{"formula": "Al3Li with 3% Be substituted for Al", "xc": "DFT-PBE", "antiphase boundary energy on the slip plane [mJ/m²]": 127, "cross-slip plane antiphase boundary energy [mJ/m²]": 111, "relative change in unit-cell parameter caused by the solute [%]": -0.521, "ΔE for site exchange [eV]": 0.28}
{"formula": "Al3Li with 3.2% Be substituted for Al", "xc": "VASP (PBEsol), unrelaxed", "antiphase boundary energy on the slip plane [mJ/m²]": 130, "cross-slip plane antiphase boundary energy [mJ/m²]": 135, "relative change in unit-cell parameter caused by the solute [%]": -0.496}
{"formula": "Al3Li with 3% Ni substituted for Al", "xc": "Our DFT code (PBE)", "antiphase boundary energy on the slip plane [mJ/m²]": 121, "cross-slip plane antiphase boundary energy [mJ/m²]": 58, "relative change in unit-cell parameter caused by the solute [%]": -0.783}
{"formula": "CuZn with 2.4% Be substituted for Zn", "xc": "Our DFT code (PBE)", "antiphase boundary energy on the slip plane [mJ/m²]": 126, "cross-slip plane antiphase boundary energy [mJ/m²]": 61, "relative change in unit-cell parameter caused by the solute [%]": -0.342}